Calculated properties

ZrIBr (Pmma) was studied in r2SCAN+D4, where its magnetic moment per atom equals 0.00 μB per atom.

Within DFT (r2SCAN), CaMg2FeNi8 (R-3m) is found to have a magnetic moment per atom of 0.55 μB per atom.